Calculated properties

r2SCAN-D4/SMD//B3LYP-D4 gives Al-N bond breaking by H2O in the water-solvated Al(OH)2(H2O)-NH2 cluster model of AlN (hydrolysis in pure water, 3 additional explicit water molecules) (remark: this method missed its lab check; includes the metal's uptake of water; the metal may hold too few waters) a Gibbs free energy of association of the separated reactants into the reactant complex at 25 °C of -1.1 kJ mol⁻¹, a Gibbs energy of activation Δ‡G from separated reactants (aluminum–nitrogen bond cleavage, T = 25 °C) of 26.2 kJ mol⁻¹ and a Gibbs energy ΔG of the post-reactive complex relative to the reactants at infinite separation (25 °C) of -17.3 kJ mol⁻¹.
HSE06 hybrid DFT gives Hf on La's site next to Y on La's site in hexagonal La2O3 (P-3m1) (charge 0, spin 1/2, about C1 symmetry, nucleus: O with 1 Y at 2.23 Å and 3 La at 2.34 to 2.59 Å, part of the defect, 4.9 Å from the atom with the most spin) a principal component of A(¹⁷O) with the smallest absolute value of -1.94 MHz, a ¹⁷O HFC principal value A_ii (second largest in magnitude) of -1.98 MHz, a largest-magnitude principal value of the ¹⁷O hyperfine tensor of -2.44 MHz and a core correction A_1c to the ¹⁷O Fermi-contact hyperfine coupling of -0.01 MHz.
HISS predicts that a near-interface N vacancy complexed with 2 H atoms for Si3N4 on the polar faces of GaN (5.1 Å deep in a-Si3N4 on Ga-face GaN (0001), interface 1) (remark: one site in one model; the passivant doesn't stay bonded at the defect; includes a wider rearrangement of the stack; the same calculation in HSE06 missed its lab check) has a (+3/+2) charge transition level above the VBM of GaN of 1.68 eV and a (+2/+1) charge transition level above the VBM of GaN of 2.29 eV.
r2SCAN+rVV10 gives a surface O atom (bonded to 2 Hf, and to Si of the adsorbate; 0.2 Å above the adsorbate-free surface's top heavy atom) beside the adsorbed product of the step SiCl4 → SiCl3* + Cl* on pristine monoclinic HfO2(-111) (areal coverage of 0.76 per square nanometer) (remark: the product may have lower forms) a shortest O–Hf bond of 2.25 Å, a largest bonded O–Hf distance of 2.29 Å and a bond length between surface O and adsorbate Si of 1.60 Å.
PBEsol on rescaled r2SCAN geometries gives the Mn_Ir–Mn_Ir defect pair in cubic Ir (iridium) (Fm-3m) (108-site cell, d = 3.82 Å (sites 3.85 Å apart), 4 host neighbours in common, FM-aligned moments) (remark: the same calculation in r2SCAN missed its lab check on indium's pairs in Cu and Ag) a binding energy of the complex (positive if association is favoured) of -0.033 eV.
transition-state theory with Eckart tunneling on PW6B95-D3(BJ)//ωB97X-D3(BJ) gives the ligand swap between (COD)Ru(CH2CHCH2)2 and Al(CH3)3 in the gas phase, forming (COD)Ru(CH2CHCH2)(CH3) + Al(CH2CHCH2)(CH3)2 (cod: 1,5-cyclooctadiene) (remark: not checked against measurements; part of the path wasn't followed, so the barrier may be higher) a log10 of the high-pressure-limit rate constant (cm³ molecule⁻¹ s⁻¹) at 100 °C of -30.0, a log10 of the high-pressure-limit rate constant (cm³ molecule⁻¹ s⁻¹) at 200 °C of -27.1, a log10 of the high-pressure-limit rate constant (cm³ molecule⁻¹ s⁻¹) at 300 °C of -25.1 and a log10 of the high-pressure-limit rate constant (cm³ molecule⁻¹ s⁻¹) at 400 °C of -23.6.
ωB97M-V//r2SCAN+rVV10 predicts that the reaction Al(OH)* + 2 F* → Al vacancy + AlF2(OH)(g) at a top Al atom (originally bonded to 3 F and 3 O) on F-terminated α-Al2O3(0001) (10.2 F/nm²) (with surface reconstruction, 1.37 nm² surface cell) (remark: not checked against measurements; the surface has many rebuilt forms, and lower ones may exist) has an energy required for desorption of the etch product of 5.30 eV.
ωB97M-V//r2SCAN+rVV10 predicts that C2H6 adsorbed on Si(111), with one Cl on each top Si atom (coverage 0.87 per nm², intact) (remark: not checked against measurements) has an adsorption energy E_ads (negative = exothermic) of -0.19 eV.